DFT results

Formula; Space group; Case; Theory; Remark; Result
amorphous gallium zinc oxide with an atomic Ga:Zn ratio of 5:1; -; Ga atom (bonded to 4 O at 1.84 to 1.93 Å), defect-free, melt-quenched sample 1; LAK on r²SCAN geometries; "such values missed their lab check; a learned potential made the glass"; nuclear quadrupole coupling constant C_Q of ⁷¹Ga 13.4 MHz
amorphous gallium zinc oxide with an atomic Ga:Zn ratio of 1:1; -; "O atom (bonded to 2 Ga and 1 Zn; 3.20 Å from the defect) at interstitial H (charge -1; as H on metal; nearest metals Zn at 1.7 Å, Zn at 1.9 Å, Zn at 2.3 Å, Zn at 2.8 Å and Zn at 3.0 Å)"; LAK on r²SCAN geometries; "such values missed their lab check; a learned potential made the glass; usually not the lowest form at this charge; includes a lasting rearrangement of the glass; the sign means little, as η is near 1"; oxygen-17 quadrupolar coupling C_Q 4.47 MHz
clean Cu(111); -; "reaction HfCp(NMe2)3 → Hf(C5H5)(NMe2)2* + NMe2* (HfCp(NMe2)3 = (cyclopentadienyl)tris(dimethylamido)hafnium) at a full inhibitor layer of pyridine (bound by pyridine → C5H4N* + ½ H2; 4.7 per nm²), less one molecule per cell,, surface cell area 1.48 nm², p = 10 Pa"; transition-state theory on rev-vdW-DF2//r²SCAN+rVV10; "not checked against measurements; from a constrained structure, not a true saddle; the final products' energy is unknown; with estimated vibrations"; "lg(r_net / s⁻¹) per site, competing pathways excluded, T = 150 °C -34.0; lg(r_net / s⁻¹) per site, competing pathways excluded, T = 250 °C -28.6; lg(r_net / s⁻¹) per site, competing pathways excluded, T = 350 °C -24.8"
splitting of Al(CH₃)I₂* into co-products AlI₂* and CH₃* on the (111) face of molybdenum; -; -; optB88-vdW//rev-vdW-DF2; the same calculation in rev-vdW-DF2 missed its lab check; "forward barrier E_a,fwd, referenced to the adsorbed reactant 0.55 eV; E_a,app (from the gas-phase reactant) -3.39 eV"
clean Ru(0001); -; "tetrakis(tert-butoxo)hafnium adsorbed on a full inhibitor layer of bis(dimethylamino)dimethylsilane (bound by SiMe2(NMe2)2 → SiC6H17N2* + ½ H2; 1.9 per nm²), less one molecule per cell,, surface cell area 1.57 nm², p = 10 Pa"; transition-state theory on rev-vdW-DF2//r²SCAN+rVV10; "not checked against measurements; with estimated vibrations"; log10 of the equilibrium site occupancy (fraction of sites) by the intact molecule at 250 °C, neglecting reactions -6.4
single Rh adatom at an A step (with a square microfacet) of Ir(111); -; -; transition-state theory on r²SCAN+rVV10; this method missed its lab check on barriers; "rate constant k(25 °C) per path for descent of the step by hopping 1500 s⁻¹; rate constant k(100 °C) per path for descent of the step by hopping 110000 s⁻¹; rate constant k(250 °C) per path for descent of the step by hopping 1.4e+07 s⁻¹; rate constant k(400 °C) per path for descent of the step by hopping 2e+08 s⁻¹"
Sc-substituted wurtzite GaN (37.5% cation-site substitution); -; fully relaxed, single Ga₃₀Sc₁₈N₄₈ SQS, single domain; DFT (PBEsol); not checked against measurements; "elastic constant C11 267 GPa; elastic constant C12 136 GPa; elastic constant C13 123 GPa; elastic constant C33 206 GPa; elastic constant C44 71 GPa"
gas-phase reaction YCp2F → YCp2 + F; -; -; CCSD(T)//PBE0-D3(BJ); "not checked against measurements; the program warned about an electronic state"; DH_298 (bond dissociation enthalpy) 659.7 kJ mol⁻¹
1T-HfTe₂; -; cell and coordinates from the r²SCAN meta-GGA; r²SCAN+SOC; "without dispersion, so weakly bound layers or chains may lie too far apart; it has a gap, or nearly one, in some functional, so may be no metal; the lattice has imaginary phonons at 295 K in one or more functionals"; average Fermi velocity 4.31 ×10⁵ m/s
the gas-phase ligand exchange MoH2Cp2 + Al(CH3)3 → MoH2(CH3)Cp + Al(CH3)2Cp; -; -; ωB97X-D3(BJ); -; "molar reaction entropy Δ_rS at T = 298 K and p = 1 bar 45.9 J/(mol K); zero-point energy correction to the reaction enthalpy -9.7 kJ mol⁻¹"
pristine TiN (100) facet; -; N atom (bonded to N, and to Ti of the surface) of intact adsorbed N2, 0.86 nm⁻² coverage; r²SCAN ΔSCF on r²SCAN+rVV10 geometries; not checked against measurements; "N 1s XPS BE shift (ref. N bonded to N in N₂ gas, adsorbate-free surface WF added) -6.94 eV; initial-state N 1s CLS vs N bonded to N in N₂(g), with the adsorbate-free surface work function Φ added -0.34 eV; ΔBE_final-state(N 1s) relative to N bonded to N in N₂(g) after adding Φ of the adsorbate-free surface -6.60 eV"
gaseous tetramethylethylenediamine (tmeda); -; "C atom (bonded to 2 H, N and C; one of 2 alike), isolated molecular species"; PBEsol ΔSCF on r²SCAN+rVV10 geometries; -; "C 1s XPS binding energy on the vacuum scale with single-line experimental calibration 291.03 eV; C 1s core-level shift with respect to C bound to 4 H atoms in gaseous CH₄ 0.19 eV"
interstitial O at the metastable form of the coincidence interface of Si-terminated NiSi2(111) with O-terminated α-quartz SiO2(0001); -; one solute atom per 0.88 nm², with SiO₂ strained 2.4% and 2.4% to fit a 7:4 surface-cell match at 19.1° rotation; DFT (PBEsol); "not checked against measurements; an idealized interface, with no sites tried inside the SiO2; the partner has distorted; the clean interface may be only metastable"; lowest segregation energy relative to an interstitial site in bulk NiSi₂ (negative = favored) -3.15 eV
substitutional titanium impurity on a host site 0.7 Å below the stepped (211) face of rhodium; -; -; rev-vdW-DF2; this method missed its lab check on pure metals; "substitutional formation energy E_form (Ti supplied by solid titanium, Rh removed to solid rhodium) -2.48 eV; seg. energy (ref. like site at depth 4.5 Å, negative favors this site) -0.23 eV"
isolated system of one neutral magnesium atom and one neutral iodine atom; -; lowest electronic state found, head-on collision, vs. center-of-mass energy; scalar-relativistic LDA; not checked against measurements; "distance of closest approach at 1 eV 1.920 Å; distance of closest approach at 3 eV 1.821 Å; distance of closest approach at 10 eV 1.615 Å; distance of closest approach at 30 eV 1.341 Å; distance of closest approach at 100 eV 1.022 Å; distance of closest approach at 300 eV 0.780 Å"
YRh3; P63/mmc; r2SCAN structure; r²SCAN+SOC; -; "a-axis ρ₀λ figure of merit in the constant-mean-free-path approximation 12.0 ×10⁻¹⁶ Ω m²; product of bulk resistivity and electron mean free path for current along c, with constant mean free path 17.6 ×10⁻¹⁶ Ω m²; ρλ (constant λ, from direction-averaged σ) 13.5 ×10⁻¹⁶ Ω m²"
gaseous SnH2(NMe3); -; name: dihydrido(trimethylamine)tin; ωB97M-V//ωB97X-D3(BJ); not checked against measurements; "VIE 7.47 eV; adiabatic IP 6.99 eV; AEA to a weakly bound anionic complex of fragments 0.29 eV; VDE of the anionic complex of weakly interacting fragments 1.29 eV"
gaseous PH⁺; -; doublet, cation of: phosphorus monohydride; ωB97X-D3(BJ); -; "zero-point energy 0.150 eV; harm. freq. 2423 1/cm"
gas-phase reaction MoO2Br2 + HOSiH2OSiH2OH → MoO2(OSiH2OSiH2OH)Br + HBr; -; "second reactant: a molecular model of a pair of neighbouring silanols; surface modeled: silica"; transition-state theory with Eckart tunneling on PBE0-D3(BJ)//ωB97X-D3(BJ); "not checked against measurements; a proton relay through the neighboring OH wasn't searched, and can be far lower; another of the model's groups binds in the highest saddle, which may lie too low"; "base-10 logarithm of the limiting high-pressure rate constant k_∞ in cm³ molecule⁻¹ s⁻¹ at 100 °C -17.6; base-10 logarithm of the limiting high-pressure rate constant k_∞ in cm³ molecule⁻¹ s⁻¹ at 200 °C -17.4; base-10 logarithm of the limiting high-pressure rate constant k_∞ in cm³ molecule⁻¹ s⁻¹ at 300 °C -17.3; base-10 logarithm of the limiting high-pressure rate constant k_∞ in cm³ molecule⁻¹ s⁻¹ at 400 °C -17.1"
the reaction cyclo[C(CC)CCHCHCH]* → CCHCHCHCCC* on Al/Co-terminated CoAl(110); -; -; r²SCAN+rVV10//rev-vdW-DF2; "not checked against measurements; the slab's lower magnetic state isn't used"; ΔE of reaction with adsorbates at infinite separation 0.20 eV
c-Si; -; substitutional vanadium dopant, charge-state-specific ground-state geometry; DFT (r2SCAN); the spin is unsure; "relaxation volume in charge state 0 5.3 Å^3; (dE_f/dε_∥)_min over orientations, (001) biaxial strain, tension positive, q = 0 -56 meV/%; largest (most positive or least negative) strain derivative of the formation energy among defect orientations, (001) biaxial tension, q = 0 -10 meV/%; lowest slope of formation energy vs. tensile strain among defect orientations, uniaxial stress along [110], charge 0 -26 meV/%; rate of change of the formation energy with uniaxial-stress tensile strain along [110], q = 0, highest value over orientations -5 meV/%"
SiI3CH3 adsorbed on Si-terminated Mo3Si(110); -; -; detailed balance with unit sticking on r²SCAN+rVV10//rev-vdW-DF2; the same calculation in rev-vdW-DF2 missed its lab check on binding energies; "log10 of the desorption rate constant in s⁻¹ at 200 °C -4.1; log10 of the desorption rate constant in s⁻¹ at 300 °C -0.4; log10 of the desorption rate constant in s⁻¹ at 400 °C 2.2"
(101) face of α-cristobalite (SiO₂) bearing 4.9 chlorine atoms per square nanometer; -; reaction Cl* + BuSH → SBu* + HCl (BuSH = butanethiol), 1.63 nm² periodic slab model; r²SCAN+rVV10; not checked against measurements; "energy of the adsorbed products relative to the separated reactants -0.09 eV; ΔE, separated reactants → separated products 0.24 eV; desorption energy E_des of the gas-phase product 0.33 eV"
dissociative electron attachment to gas-phase Si(O)H₂ yielding O⁻ and SiH₂; -; -; B2GP-PLYP-D3(BJ)//ωB97X-D3(BJ); not checked against measurements; thermochemical reaction threshold ΔE(0 K) 4.93 eV